DFT results

At the transition-state theory on optB88-vdW//r2SCAN+rVV10 level, MoCl5 adsorbed on a full inhibitor layer of (dimethylamino)trimethylsilane (bound by SiMe3(NMe2) → SiC5H14N* + ½ H2; 2.0 per nm²) on bare Cu(100) (1.01 nm² cell, gas at 10 Pa) (remark: not checked against measurements; the adsorbed precursor is ionized, so this holds only at about one per cell; with estimated vibrations) shows a log10(θ) at adsorption-desorption equilibrium for the intact molecule, 400 °C, reactions ignored of -1.2.
At the transition-state theory on r2SCAN+rVV10 level, the reaction O-H* + Hf(NMe2)4 → O-Hf(NMe2)3* + HNMe2 (Hf(NMe2)4 = tetrakis(dimethylamido)hafnium) at a full inhibitor layer of benzotriazole (bound by benzotriazole + OH* → C6H4N3* + H2O; 4.2 per nm²), less one molecule per cell, on amorphous HfO2 with 6.7 OH per nm² (1.19 nm² cell, gas at 10 Pa) (remark: not checked against measurements; a lower path may exist; a surface atom is drawn up, over an unknown barrier; an unconfirmed saddle; one patch of a glass that a learned potential made; with estimated vibrations) shows a base-10 logarithm of the per-site net rate in s⁻¹ at 150 °C, assuming no competing reactions of -24.9, a base-10 logarithm of the per-site net rate in s⁻¹ at 250 °C, assuming no competing reactions of -21.2 and a base-10 logarithm of the per-site net rate in s⁻¹ at 350 °C, assuming no competing reactions of -18.6.
According to transition-state theory on optB88-vdW//r2SCAN+rVV10, (cyclopentadienyl)tris(dimethylamido)hafnium adsorbed on a full inhibitor layer of octylphosphonic acid (bound by OctPO3H2 + OH* → PC8H18O3* + H2O; 4.1 per nm²), less one molecule per cell, on amorphous SiO2 with 4.1 OH per nm² (1.45 nm² cell) (remark: not checked against measurements; one patch of a glass that a learned potential made; the reference layer relaxed to a lower form; the slab has a lower form; with estimated vibrations) has an activation energy of non-dissociative desorption at 250 °C (Arrhenius) of 1.07 eV, a log10(k_des/s⁻¹) for molecular desorption at 150 °C of 6.4, a log10(k_des/s⁻¹) for molecular desorption at 250 °C of 8.8 and a log10(k_des/s⁻¹) for molecular desorption at 350 °C of 10.5.
At the transition-state theory on optB88-vdW//r2SCAN+rVV10 level, the reaction N-H* + RuO4 → N-RuO3(OH)* on NH2/H-terminated Si(100)-(2×1) (one of each per dimer, all NH2 on the same side of the dimer row) (1.18 nm² cell, gas at 10 Pa) (remark: r2SCAN+rVV10 missed its lab check on sticking probabilities; a lower, reacted state exists; an electron probably moves on adsorption; the product can fall back, so it assumes a further step that takes 1 s; with estimated vibrations) shows a base-10 logarithm of the per-site net rate in s⁻¹ at 150 °C, assuming no competing reactions of -16.6, a base-10 logarithm of the per-site net rate in s⁻¹ at 250 °C, assuming no competing reactions of -15.9, a base-10 logarithm of the per-site net rate in s⁻¹ at 350 °C, assuming no competing reactions of -15.5 and a base-10 logarithm of the per-site net rate in s⁻¹ at 450 °C, assuming no competing reactions of -15.2.
According to transition-state theory on optB88-vdW//r2SCAN+rVV10, the reaction [C6H5N]H* + LaCp3 → [C6H5N]La(C5H5)2* + CpH (LaCp3 = tris(cyclopentadienyl)lanthanum) at a full inhibitor layer of aniline (bound by aniline → C6H6N* + ½ H2; 2.7 per nm²) on clean W(110) (1.48 nm² cell, gas at 10 Pa) (remark: not checked against measurements; with estimated vibrations) has a base-10 logarithm of the per-site net rate in s⁻¹ at 150 °C, assuming no competing reactions of -5.9, a base-10 logarithm of the per-site net rate in s⁻¹ at 250 °C, assuming no competing reactions of -3.4 and a base-10 logarithm of the per-site net rate in s⁻¹ at 350 °C, assuming no competing reactions of -3.2.
According to r2SCAN+rVV10, the reaction Ru(acac)2(CO)2 → RuC12H14O6* (in which the surface's Si-N bond parts; Ru(acac)2(CO)2 = bis(acetylacetonato)dicarbonylruthenium) on a-Si3N4 with 4.3 NH2/nm² and 4.3 NH/nm² (2.33 nm² cell) (remark: one patch of a glass that a learned potential made; the slab has a lower form) has an atoms-in-molecules (AIM) charge of the reacting Si atom at the transition state of 3.13 e, an atoms-in-molecules (AIM) charge of the reacting N atom at the transition state of -1.66 e, an atoms-in-molecules (AIM) charge of the reacting C atom at the transition state of 0.86 e and an atoms-in-molecules (AIM) charge of the reacting O atom at the transition state of -1.15 e.
According to rev-vdW-DF2//r2SCAN+rVV10, the reaction [C6H13S]* + MoCl5 → Cl* + [C6H13S]MoCl4* at a full inhibitor layer of hexanethiol (bound by HexSH → C6H13S* + ½ H2; 5.9 per nm²) on clean Mo(110) (1.54 nm² cell) (remark: not checked against measurements; the top may be a constrained point on the way into the layer) has a ΔETS (vs. separated reactants) of 1.58 eV.
At the r2SCAN+rVV10 level, the reaction MoCl5 → MoCl4* + Cl* at a full inhibitor layer of 3-hexyne (bound by hexyne → C6H9* + ½ H2; 3.2 per nm²) on bare cubic TaN(100), distorted (1.54 nm² cell) (remark: not checked against measurements; from a constrained structure, not a true saddle; the ideal slab's distortion is peculiar to this cell; the inhibitors move aside, over an unknown barrier; the top may be a constrained point on the way into the layer) shows a ΔETS (vs. separated reactants) of -0.36 eV and a change in transition-state energy due to the inhibitor (inhibited − uninhibited, most favorable site on each) of 7.03 eV.
At the r2SCAN+rVV10 level, bis(ethylcyclopentadienyl)ruthenium adsorbed on a full inhibitor layer of pentanenitrile (bound by BuCN → C5H8N* + ½ H2; 2.8 per nm²) on bare TiN(100) (1.78 nm² cell) (remark: not checked against measurements) shows a non-dissociative adsorption energy (negative if bound) of -0.86 eV.
At the transition-state theory on HSE06-D3(BJ)//r2SCAN+rVV10 level, the reaction C4H12NOSi* + H* → C4H13NOSi at a full inhibitor layer of bis(dimethylamino)dimethylsilane (bound by SiMe2(NMe2)2 + H* → SiC4H12N* + C2H7N; 2.8 per nm²) on OH-terminated wz-CoO(0001), 5.7 bridge-bonded OH per nm², a model for cobalt's native oxide (1.40 nm² cell) (remark: r2SCAN+rVV10 missed its lab check on layers' densities and losses; the saddle may be that of another motion) shows a base-10 logarithm of the per-site net rate in s⁻¹ at 150 °C, assuming no competing reactions of -13.4, a base-10 logarithm of the per-site net rate in s⁻¹ at 250 °C, assuming no competing reactions of -7.2, a base-10 logarithm of the per-site net rate in s⁻¹ at 350 °C, assuming no competing reactions of -3.5 and a base-10 logarithm of the per-site net rate in s⁻¹ at 450 °C, assuming no competing reactions of -1.1.
At the ωB97M-V//r2SCAN+rVV10 level, the reaction O-H* + MoO2Cl2 → O-MoO2Cl* + HCl at a full inhibitor layer of ethanol (bound by EtOH + OH* → C2H5O* + H2O; 3.4 per nm²), less one molecule per cell, on amorphous MoO3 with an OH density of 4.1 nm⁻², as a model of native Mo oxide (1.46 nm² cell) (remark: not checked against measurements; a structure isn't fully relaxed; one patch of a glass that a learned potential made) shows a reaction energy from the separated reactants to the separated products of -0.05 eV.
At the transition-state theory on r2SCAN+rVV10 level, the reaction Ru(tmm)(CO)3 → Ru(tmm)(CO)2* + CO (Ru(tmm)(CO)3 = tricarbonyl(trimethylenemethane)ruthenium) at a full inhibitor layer of (dimethylamino)trimethylsilane (bound by SiMe3(NMe2) + H* → SiC3H9* + C2H7N; 3.3 per nm²) on Si0.5Ge0.5(100) with Si–Ge dimers each carrying OH on the Si and H on the Ge, the OH alternating sides along the row (1.22 nm² cell, gas at 10 Pa) (remark: not checked against measurements; from a constrained structure, not a true saddle; one random arrangement of the alloy; with estimated vibrations) shows a base-10 logarithm of the Arrhenius A factor for reaction from the adsorbed precursor state in s⁻¹ at 250 °C of 12.0 and a log10(k/s⁻¹) from the adsorbed state at 250 °C of -47.7.
According to r2SCAN+rVV10, the reaction [C4H9Si]H* + HfCl4 → [C4H9Si]HfCl3* + HCl at a full inhibitor layer of butylsilane (bound by SiH3(nBu) → SiC4H10* + H2; 6.3 per nm²), less one molecule per cell, on clean Ru(0001) (1.57 nm² cell) (remark: not checked against measurements; from a constrained structure, not a true saddle; the reference layer relaxed to a lower form; the top may be a constrained point on the way into the layer) has a ΔETS (vs. separated reactants) of 2.21 eV.
According to rev-vdW-DF2//r2SCAN+rVV10, the reaction [C2H3O2]* + Ru(EtCp)2 → EtCp* + [C2H3O2]Ru(EtCp)* (Ru(EtCp)2 = bis(ethylcyclopentadienyl)ruthenium) at a full inhibitor layer of acetic acid (bound by AcOH + OH* → C2H3O2* + H2O; 3.8 per nm²), less one molecule per cell, on disordered RuO2/Ru(0001) with 3.8 OH nm⁻², a stand-in for ruthenium's native oxide (1.57 nm² cell) (remark: not checked against measurements; a product has no bond to the surface, and might desorb; its electronic state is in doubt; one patch of a glass that a learned potential made; the reference layer relaxed to a lower form) has a reaction energy to the adsorbed products, relative to the separated reactants of 1.85 eV.
At the transition-state theory on optB88-vdW//r2SCAN+rVV10 level, the reaction Ru(cymene)(chd·H)* + H2 → Ru(chd·H)(H2)* + cymene (with the co-reactant's H-H bond parted) on AlN(0001), with NH2 on three in four of the top Al atoms and NH3 on the rest, carrying the product of N-H* + Ru(cymene)(chd) → N-Ru(cymene)(chd·H)* (1.00 nm² cell, gas at 10 Pa) (remark: not checked against measurements; a lower path may exist; crowded by its periodic images; the ligand could probably leave far faster unaided; the polar slab has an unscreened field; the precursor's own reaction is doubtful; the reference surface relaxed to a lower form) shows a base-10 logarithm of the reverse rate coefficient in s⁻¹ at 250 °C of 4.3 and a log10 of the reactive sticking probability at 250 °C of -1.1.